Computed values

RuCrLaP2 (I-4m2, no. 119) by r2SCAN meta-GGA -> states at the Fermi level per eV per atom of its element (La 5d) 0.43, states at the Fermi level per eV per atom of its element (La 4f) 0.077, states at the Fermi level per eV per atom of its element (Cr 3d) 0.34, states at the Fermi level per eV per atom of its element (Ru 4d) 0.43, states at the Fermi level per eV per atom of its element (P 3p) 0.16
C<sub>10</sub>H<sub>16</sub>CdN<sub>6</sub>NiO<sub>2</sub> (C2/c) by r2SCAN+rVV10 -> theoretical least direct gap slope with log volume 1.14 eV, hydrostatic bulk modulus 15.4 GPa
Al2CO (P-4m2) by r2SCAN meta-GGA -> r2SCAN gap without the coupling 1.42 eV
triclinic perovskite BiNiO<sub>3</sub> by r2SCAN+U -> elastic constant (C45) -5.1 GPa, elastic constant (C46) -3.6 GPa, elastic constant (C56) 0.0 GPa
RhPtGe2 (Pmc21) by r2SCAN meta-GGA -> interband ε2 (3 eV) 17, interband ε2 (5 eV) 12
Mg<sub>2</sub>NbPd<sub>9</sub> (P4/mmm) by r2SCAN meta-GGA -> reflectance (450 nm) 56 %, reflectance (550 nm) 66 %, reflectance (633 nm) 65 %, reflectance (650 nm) 65 %
Y5RhS4 (I4/mmm) by r2SCAN meta-GGA -> field gradient Vzz (Rh) 3.89 ×10²¹ V/m², field gradient's asymmetry (Rh) 0.00
C<sub>11</sub>H<sub>14</sub>ClNO<sub>3</sub>S (P-1) by r2SCAN+rVV10 -> nearest neighbours (H–N) 1.02 Å, nearest neighbours (C–H) 1.08 Å, nearest neighbours (C–O) 1.22 Å, nearest neighbours (C–C) 1.39 Å, nearest neighbours (O–S) 1.43 Å, nearest neighbours (C–Cl) 1.73 Å
BaGa<sub>2</sub>Sn<sub>4</sub> (Cmmm) by r2SCAN meta-GGA -> plasma frequency 5.94 eV, rms Fermi velocity 9.16 ×10⁵ m/s, resistivity times mean free path 13.7 ×10⁻¹⁶ Ω m², lowest plasma frequency 3.67 eV, highest plasma frequency 6.92 eV, resistivity times mean free path along best axis 10.5 ×10⁻¹⁶ Ω m²
Fe<sub>3</sub>Co<sub>3</sub>Ga<sub>2</sub> (Pmmm) by r2SCAN meta-GGA -> mean Bader basin volume (Fe) 11.3 Å³, mean Bader basin volume (Co) 12.0 Å³, mean Bader basin volume (Ga) 12.0 Å³
Sr2Ga3Al (P-6m2) by r2SCAN meta-GGA -> plasma frequency 3.66 eV, rms Fermi velocity 5.63 ×10⁵ m/s, resistivity times mean free path 22.2 ×10⁻¹⁶ Ω m², lowest plasma frequency 2.54 eV, highest plasma frequency 4.10 eV, resistivity times mean free path along best axis 18.0 ×10⁻¹⁶ Ω m²
Mn<sub>4</sub>As<sub>3</sub> (C2/m) by r2SCAN meta-GGA -> net moment 0.6 μB/atom
CuCrHfS<sub>4</sub> (Cm) by r2SCAN meta-GGA -> elastic constant (C44) 48.5 GPa, elastic constant (C55) 18.5 GPa, elastic constant (C66) 19.0 GPa, elastic constant (C15) 6.8 GPa, elastic constant (C25) 4.7 GPa, elastic constant (C35) -9.5 GPa
Mg<sub>2</sub>In<sub>8</sub>Sn (P4/mmm) by r2SCAN meta-GGA -> width of hyperbolic range 0.00 eV, mean interband ε2 from 800 to 2500 nm 85
Hf<sub>2</sub>ZrAlN (Cmcm) by r2SCAN meta-GGA -> absorption of a small sphere in water (400 to 700 nm) 16 μm²/μm³, absorption of a small sphere in water (700 to 1350 nm) 6.7 μm²/μm³
ZnRuO<sub>4</sub> (P2/c), Ru-99 Moessbauer spectrometry by r2SCAN meta-GGA -> isomer shift against Ru metal (Ru) 0.26 mm/s, quadrupole coupling (Ru) -0.75 mm/s, field gradient Vzz (Ru) -9.73 ×10²¹ V/m², field gradient's asymmetry (Ru) 0.08